First-principles data

1. Ir2AgSn4 [R-3m]: DFT-r2SCAN electrons per atom (filled shells, Sn 5p) 2.5, band centre from the Fermi level (filled shells, Sn 5p) -3.56 eV
2. PdNi3Ti3 [P6_3/m]: DFT-r2SCAN unscreened plasma energy of free electrons 2.12 eV, least unscreened plasma energy over polarisations 2.07 eV, lowest plasmon 12.71 eV, sunlight absorbed by an opaque piece 43 %, daylight through a 10 nm film 15 %, width of hyperbolic range 0.00 eV
3. Ag2ICl2 [Immm]: r²SCAN+rVV10 calculated band gap with spin-orbit coupling 0.00 eV
4. Al2RhLi [Fm-3m]: DFT-r2SCAN bulk modulus 130 GPa